First-principles data

NiCp2 adsorbed on bare cubic TaN(100), distorted, molecular adsorption, coverage 0.65 nm⁻² by r2SCAN+rVV10 (remark: partly dissociated, with a bond stretched by over 18%; the thin slab distorts; the surface is metastable, as it has a lower form) → min. d(C–Ta), adsorbate C to surface Ta 2.52 Å, min. d(Ni–Ta), adsorbate Ni to surface Ta 2.60 Å, min. d(Ni–N), adsorbate Ni to surface N 1.90 Å, largest change in Ni–C bond distance upon adsorption 1.667 Å, largest C-C bond length change upon adsorption 0.039 Å